We ran HSE06 + Boltzmann transport with a constant mean free path on CaNiGe2 [No. 63] (r2SCAN structure, axes c < a < b) (remark: the same calculation in r2SCAN missed its lab check) and found that its single-band carrier concentration at 295 K from the absolute value of the mean RH is 3.89 ×10²² cm⁻³ and its Hall mobility per nm of mean free path at 295 K is 1.16 cm2/V·s.

We ran HSE06 + Boltzmann transport with a constant mean free path on skutterudite LaRu4Sb12 (r2SCAN structure) (remark: the same calculation in r2SCAN missed its lab check) and found that its single-band carrier concentration at 295 K from the absolute value of the mean RH is 0.512 ×10²² cm⁻³ and its Hall mobility per nm of mean free path at 295 K is 3.00 cm2/V·s.

When LiAg2Al [No. 225] (r2SCAN structure) is calculated with r2SCAN + Boltzmann transport with a constant mean free path (remark: this method missed its lab check), the single-band carrier concentration at 295 K from the absolute value of the mean RH is 10.3 ×10²² cm⁻³ and the Hall mobility per nm of mean free path at 295 K is 0.691 cm2/V·s.

When D019 Al3Y [P63/mmc] (r2SCAN structure) is calculated with r2SCAN + SOC + Boltzmann transport with a constant mean free path (remark: the same calculation in r2SCAN missed its lab check; so anisotropic that a polycrystal's value can lie far from the mean), the single-band carrier concentration at 295 K from the absolute value of the mean RH is 3.65 ×10²² cm⁻³ and the Hall mobility per nm of mean free path at 295 K is 0.950 cm2/V·s.

We ran LAK + Boltzmann transport with a constant mean free path on LaPd2Ga3 [P6/mmm] (r2SCAN structure) (remark: the same calculation in r2SCAN missed its lab check) and found that its single-band carrier concentration at 295 K from the absolute value of the mean RH is 5.29 ×10²² cm⁻³ and its Hall mobility per nm of mean free path at 295 K is 0.942 cm2/V·s.

We ran LAK + Boltzmann transport with a constant mean free path on NiAs-type LaI (r2SCAN structure) (remark: the same calculation in r2SCAN missed its lab check; the structure isn't fully relaxed; without dispersion, so weakly bound layers or chains may lie too far apart; so anisotropic that a polycrystal's value can lie far from the mean) and found that its single-band carrier concentration at 295 K from the absolute value of the mean RH is 0.834 ×10²² cm⁻³ and its Hall mobility per nm of mean free path at 295 K is 2.04 cm2/V·s.

We ran PBEsol + Boltzmann transport with a constant mean free path on CrB-type YGe (r2SCAN structure, axes c < a < b) (remark: the same calculation in r2SCAN missed its lab check; so anisotropic that a polycrystal's value can lie far from the mean) and found that its single-band carrier concentration at 295 K from the absolute value of the mean RH is 3.58 ×10²² cm⁻³ and its Hall mobility per nm of mean free path at 295 K is 0.965 cm2/V·s.

We ran LAK + Boltzmann transport with a constant mean free path on B2 LiTl (r2SCAN structure) (remark: the same calculation in r2SCAN missed its lab check) and found that its single-band carrier concentration at 295 K from the absolute value of the mean RH is 47.3 ×10²² cm⁻³ and its Hall mobility per nm of mean free path at 295 K is 0.153 cm2/V·s.

When ZrIr [No. 63] (r2SCAN structure, axes a < c < b) is calculated with r2SCAN + Boltzmann transport with a constant mean free path (remark: this method missed its lab check; so anisotropic that a polycrystal's value can lie far from the mean), the single-band carrier concentration at 295 K from the absolute value of the mean RH is 1.30 ×10²² cm⁻³ and the Hall mobility per nm of mean free path at 295 K is 2.78 cm2/V·s.

We ran LAK + Boltzmann transport with a constant mean free path on HfVP [Pnma] (r2SCAN structure, axes b < a < c) (remark: the same calculation in r2SCAN missed its lab check) and found that its single-band carrier concentration at 295 K from the absolute value of the mean RH is 10.2 ×10²² cm⁻³ and its Hall mobility per nm of mean free path at 295 K is 0.264 cm2/V·s.

When B2 TiOs (r2SCAN structure) is calculated with HSE06 + Boltzmann transport with a constant mean free path (remark: the same calculation in r2SCAN missed its lab check), the single-band carrier concentration at 295 K from the absolute value of the mean RH is 0.945 ×10²² cm⁻³ and the Hall mobility per nm of mean free path at 295 K is 1.94 cm2/V·s.

When Heusler LuNi2Sn [No. 225] (r2SCAN structure) is calculated with HSE06 + Boltzmann transport with a constant mean free path (remark: the same calculation in r2SCAN missed its lab check), the single-band carrier concentration at 295 K from the absolute value of the mean RH is 1.77 ×10²² cm⁻³ and the Hall mobility per nm of mean free path at 295 K is 2.67 cm2/V·s.